Computed values

Task: estimate the rev-vdW-DF2 on r2SCAN+rVV10 geometries result for the reaction Si-C + H2 → Si-H + H-C of one molecule with one Si-C bond in hydrogen-free silicon oxycarbide glass with 9 atomic percent carbon (simulated as Si42C10O64) (mean over 3 typical bonds) (remark: barely checked against measurements; the glass is a bond-switching model; probably about 0.2 eV too low, to judge by coupled cluster on molecules).
Answer: ETS (vs. free gas + empty glass) 3.11 eV and reaction barrier measured from the molecule's most stable state beside the bond 2.56 eV

Q: What does harmonic transition-state theory on optB88-vdW//rev-vdW-DF2 give for the reaction Al(N(CH3)2)2* + TiCl4* → Al(N(CH3)2)2Cl* + TiCl3* on Al-terminated γ-TiAl(110) (remark: the same calculation in rev-vdW-DF2 missed its lab check on barriers; the program warned about an electronic state; close to its periodic image, so may depend on the cell's size; a lower minimum lies just before the saddle)?
A: The log10(kf/s⁻¹) at 200 °C, per site at unit coverages is 8.6, the log10(kf/s⁻¹) at 300 °C, per site at unit coverages is 9.4 and the log10(kf/s⁻¹) at 400 °C, per site at unit coverages is 10.0.

Task: estimate the ωB97M-V//ωB97X-D3(BJ) result for the gas-phase dissociative ionization e⁻ + ZnMe2(NMe3) → ZnMe2 + NMe3⁺ + 2 e⁻ (remark: not checked against measurements).
Answer: thermochemical threshold Eth(0 K) 8.12 eV

Task: estimate the DLPNO-CCSD(T)/CBS//B3LYP-D4 plus ωB97M-V/SMD solvation result for the wet-etch step in which HF in water breaks the Si-O bond of the SiO2 cluster model Si(OH)2F-OSi(OH)3 (3 further explicit waters, etchant at 1 mol/L, associative path) (remark: this method missed its lab check).
Answer: free energy of the product complex with respect to the isolated reactants at 25 °C 15.9 kJ/mol

Task: estimate the ωB97M-V//ωB97X-D3(BJ) result for the gas-phase dissociative ionization e⁻ + Mo(EtCp)(CO)2 → Mo(CO)2⁺ + EtCp + 2 e⁻ (remark: not checked against measurements).
Answer: thermochemical threshold Eth(0 K) 11.11 eV

Q: What does HSE06 (relaxed in HSE06) give for N_O in amorphous In-Ga-Zn-O (In:Ga:Zn = 4:2:3) (mean over sites) (remark: a learned potential made the glass; not checked against measurements, and a related check on crystals missed; the RPA puts such levels lower in energy)?
A: The E_CBM - E(+/-) is 0.78 eV.

Q: What does B2GP-PLYP-D3(BJ)//ωB97X-D3(BJ) give for the gas-phase dissociative ionization e⁻ + AlCl2(NMe3) → AlCl(NMe3) + Cl⁺ + 2 e⁻ (remark: not checked against measurements)?
A: The thermochemical threshold Eth(0 K) is 16.67 eV.

Task: estimate the r2SCAN with HSE06 band edges result for Sb on Si's site in 4H-SiC (space group P63mc) (on the 2b site with 4 C neighbours at a mean 1.89 Å, with the pure elements as reservoirs) (remark: not checked against measurements).
Answer: midgap formation energy 3.64 eV and preferred defect charge q with the electron chemical potential at mid-gap 1 e

Task: estimate the r2SCAN result for a Zn atom (bonded to 4 O; 3.48 Å from the defect) (the lower in shift of 2 such) at an O vacancy (charge 0; the missing O was bonded to 3 Ga; nearest metals Ga at 1.4 Å, Ga at 1.7 Å, Ga at 1.9 Å, Zn at 3.5 Å and Zn at 3.5 Å) in a-In–Ga–Zn–O with cation ratio In:Ga:Zn = 1:3:2 (remark: not checked against measurements; a learned potential made the glass; with the core hole its sign may differ).
Answer: ΔEB(Zn 1s, initial state) with respect to the pristine-film Zn average -0.25 eV and initial-state Zn 1s core-level shift (CLS) from the same atom's binding energy in the pristine structure -0.01 eV

Task: estimate the HSE06 on r2SCAN geometries result for an O atom (bonded to 2 In and 1 Ga; 2.73 Å from the defect) at interstitial H (charge -1; as H on metal; nearest metals In at 2.0 Å, In at 2.0 Å, In at 2.5 Å, In at 3.0 Å and Zn at 3.1 Å) in amorphous In-Ga-Zn oxide (In:Ga:Zn = 10:1:1) (remark: such values missed their lab check; a learned potential made the glass; usually not the lowest form at this charge).
Answer: C_Q (e²qQ/h) of ¹⁷O 5.00 MHz

Q: What does harmonic transition-state theory on RPBE//rev-vdW-DF2 give for SiCl3OH* → SiCl2OH* + Cl* on the Si-terminated tetragonal WSi2(112) surface?
A: The log10 of the reverse rate coefficient in s⁻¹ per surface site at 300 °C, for unit coverages of the reacting species is -2.5 and the log10 of the reactive sticking probability at 300 °C is -13.3.

Q: What does r2SCAN+rVV10//rev-vdW-DF2 give for the reaction RuOF3* → RuF3* + O* on Ru(0001) (remark: the same calculation in rev-vdW-DF2 missed its lab check)?
A: The intrinsic activation energy of the surface step, from the adsorbed reactant is 0.51 eV.

Task: estimate the transition-state theory on rev-vdW-DF2//r2SCAN+rVV10 result for the reaction N-H* + SiMe2Cl2 → N-SiMe2Cl* + HCl (SiMe2Cl2 = dichlorodimethylsilane) on amorphous Si3N4 surface with 4.3 NH2 nm⁻² and 4.3 NH nm⁻² (1.16 nm² cell, gas at 10 Pa) (remark: this method missed its lab check on sticking probabilities; its edge-sharing tetrahedra may be unusually reactive; one patch of a glass that a learned potential made; other bonds change too; the adsorbed by-product has given its proton to another atom; the slab has a lower form).
Answer: log kb (base 10, backward reaction, s⁻¹) at 250 °C 0.4

Q: What does r2SCAN on r2SCAN+rVV10 geometries give for a C atom (in C4F5; bonded to 2 C, and to Ni of the surface) of reacted hexafluorobutadiene (split into C4F5 (on Ni and Si) and F (on Si)) on clean NiSi(010) surface (indexed in Pnma with b as the shortest axis) (coverage 0.89 per nm²) (remark: the thin slab distorts; the surface is metastable, as it has a lower form; other products may be lower)?
A: The Q_Bader of C (ground state) is 0.06 e, the atoms-in-molecules (AIM) charge on C with the core vacancy present and its charge counted is -1.10 e and the screening electrons gained by the adsorbate with the core hole (Bader count, which overstates charge transfer) is 0.72.

Q: What does optB88-vdW//rev-vdW-DF2 give for CHF2 adsorbed on Rh(111) (remark: the same calculation in rev-vdW-DF2 missed its lab check)?
A: The ΔEf (vs. HF(g), CH4(g), H2(g)) is 1.64 eV.

Q: What does ωB97X-D3(BJ) give for the TS for the homogeneous vapor-phase exchange of ligands that converts Ga(CH3)3 and BCl3 into Ga(CH3)2Cl and BCl2CH3 (singlet path)?
A: The imaginary frequency magnitude is 310 cm^-1 and the net charge of the first reactant fragment from Hirshfeld population analysis is -0.01 e.

Task: estimate the RPBE//rev-vdW-DF2 result for the dissociation of CH3C(CH3)N* into CH3C(CH2)N* and H* on N-terminated ε-TaN(10-11).
Answer: intrinsic activation energy of the surface step, from the adsorbed reactant 0.84 eV

Q: What does harmonic transition-state theory on optB88-vdW//rev-vdW-DF2 give for the H2O* + F* → HF* + OH* step on the (110) surface of W (remark: the same calculation in rev-vdW-DF2 missed its lab check on barriers)?
A: The log10 of the reverse rate coefficient in s⁻¹ per surface site at 300 °C, for unit coverages of the reacting species is 11.1.

Task: estimate the r2SCAN + a wind-force scattering model result for the exchange of a solute W atom with a neighboring Ir vacancy in iridium (Ir) (space group #225) (2.72 Å jump with fractional vector 0, 0.5, 0.5) (remark: this method missed its lab check; its sign is often wrong in transition metals).
Answer: electron-wind coefficient K = Z*_wind ρ for current along the jump (negative for a push along the electron flow) 163 μΩ-cm

Task: estimate the r2SCAN+rVV10//rev-vdW-DF2 result for the reaction cyclo[C(CHC)CHCHCHCH]* → cyclo[C(CC)CHCHCHCH]* + H* on Mo(110) (remark: the same calculation in rev-vdW-DF2 missed its lab check).
Answer: intrinsic activation energy of the surface step, from the adsorbed reactant 0.79 eV

Task: estimate the B2GP-PLYP-D3(BJ)//ωB97X-D3(BJ) result for gaseous RhOI2⁺ (triplet, rearranged, cation of: diiodooxorhodium) (remark: the singlet is spin-contaminated, so the true gap is probably about twice this).
Answer: singlet–triplet splitting ΔEST (singlet minus triplet, no ZPE) 0.11 eV

Task: estimate the r2SCAN result for V_O in a-In-Ga-Zn-O (In:Ga:Zn = 2:1:2) (161-atom sample no. 7, Fermi level at the conduction band minimum, against ½O2) (remark: a learned potential made the glass; not checked against measurements).
Answer: ΔEf(min) + ΔEm(long-range) for charge state +2 3.01 eV

Q: What does HSE06 ΔSCF on r2SCAN+rVV10 geometries give for an O atom (bonded to 2 Si of the surface; accepting an H bond from O) of reacted H2O2 (split into O (on Si) and H2O (with no bond to the surface)) on Si(100)-(2×1), with one H on each dimer atom (coverage 0.85 per nm²) (remark: other products may be lower)?
A: The O 1s BE (vs. E_vac of the adsorbate-free surface, one-point calibration to experiment) is 536.10 eV.

Q: What does CCSD(T)//ωB97X-D3(BJ) give for the gas-phase dissociative ionization e⁻ + ZrF2(NMe2) → ZrF(NMe2)⁺ + F + 2 e⁻ (remark: not checked against measurements)?
A: The thermochemical threshold Eth(0 K) is 13.13 eV.

Q: What does r2SCAN give for a Ga atom (bonded to 5 O; 3.89 Å from the defect) at an O vacancy holding one H (charge +1; as H on metal; the missing O was bonded to 2 In and 1 Zn; nearest metals In at 2.1 Å, In at 2.1 Å, Zn at 2.3 Å, Ga at 2.9 Å and Zn at 3.1 Å) in glassy InGaZnO4 (remark: not checked against measurements; a learned potential made the glass; the structure isn't a minimum in HSE06; without the cell's charged background, about 0.2 eV higher per unit of positive charge; with the core hole its sign may differ)?
A: The ΔEB(Ga 1s, initial state) with respect to the pristine-film Ga average is -0.18 eV and the initial-state Ga 1s core-level shift (CLS) from the same atom's binding energy in the pristine structure is 0.07 eV.

Task: estimate the transition-state theory on RPBE with PBEsol's prefactor result for a single Cu adatom at an A step (with a square microfacet), with W in every second site of its edge, of Cu(111) (remark: the same calculation in r2SCAN+rVV10 missed its lab check on barriers; the slab's magnetism may be an artefact; the added element's arrangement is assumed; the prefactor is assumed, and may be tenfold off).
Answer: per-path rate constant for interlayer exchange down the step at 25 °C 7.2e+08 s⁻¹, per-path rate constant for interlayer exchange down the step at 100 °C 3.6e+09 s⁻¹, per-path rate constant for interlayer exchange down the step at 250 °C 2.2e+10 s⁻¹ and per-path rate constant for interlayer exchange down the step at 400 °C 6.1e+10 s⁻¹

Q: What does RPBE//r2SCAN+rVV10 give for the reaction Ge-H* + BCl3 → Ge-BCl2* + HCl (ligand exchange on a hydrogen-ended surface) on Ge(100)-(2×1), with one H on each dimer atom (1.28 nm² cell) (remark: not checked against measurements)?
A: The energy barrier measured from the adsorbed state is 1.28 eV, the transition-state energy relative to the separated reactants is 1.77 eV, the reverse barrier height with respect to the products in their adsorbed state is 0.88 eV and the overall kinetic barrier for reaction and desorption (largest cumulative climb between any state and a later one) is 1.77 eV.

Q: What does PBE0-D3(BJ) give for the gas-phase reaction MoOF3 → MoF3 + O (remark: not checked against measurements)?
A: The ΔH_diss(298 K) of the bond is 563.7 kJ/mol and the entropy change of the reaction at 298 K and 1 bar is 124 J/(mol K).

Task: estimate the PBEsol result for anti-site disordering in copper dialuminide (CuAl2) (space group #140) (long-range order parameter 0.51, where 1 is ordered and 0 random) (remark: the lattice partly rebuilt itself on relaxing; a cell changed shape, which a film might not allow).
Answer: electronic density of states at the Fermi energy, N(EF) 0.32 states/(eV atom) and excess energy per atom over the defect-free crystal 0.112 eV/atom

Task: estimate the rev-vdW-DF2 result for a 4-layer stack of MoSe2 in AbA BcB CaC AbA stacking (sites lettered from the bottom, anions in capitals, doped by two symmetric gates, carriers at 300 K, atoms held fixed, steps are vacuum above minus below, each extrapolated to the plane midway between the outermost atoms) (remark: the same calculation in r2SCAN+rVV10 missed its lab check).
Answer: potential step at an n-type carrier density of 3×10¹³ cm⁻² -42.0 mV

Q: What does ωB97M-V//ωB97X-D3(BJ) give for the gas-phase ligand exchange Pt(MeCp)(CH3)3 + Al(CH3)3 → Pt(CH3)4 + Al(MeCp)(CH3)2 (remark: not checked against measurements)?
A: The reaction enthalpy ΔHr (298 K) is 132.3 kJ/mol, the ΔGr at 1 bar and 100 °C is 129.8 kJ/mol, the ΔGr at 1 bar and 200 °C is 128.5 kJ/mol, the ΔGr at 1 bar and 300 °C is 127.1 kJ/mol and the ΔGr at 1 bar and 400 °C is 125.5 kJ/mol.

Q: What does harmonic transition-state theory on RPBE//rev-vdW-DF2 give for MeC(NMe)2* + CH3CH2OH* → MeC(NMe)(NHMe)* + CH3CH2O* on Ni(111) (HMe-amd: N,N'-dimethylacetamidine, Me-amd: N,N'-dimethylacetamidinate)?
A: The log10(kf/s⁻¹) at 200 °C, per site at unit coverages is 5.2, the log10(kf/s⁻¹) at 300 °C, per site at unit coverages is 6.2, the log10(kf/s⁻¹) at 400 °C, per site at unit coverages is 6.9 and the log10 of the reverse rate coefficient in s⁻¹ per surface site at 300 °C, for unit coverages of the reacting species is 9.6.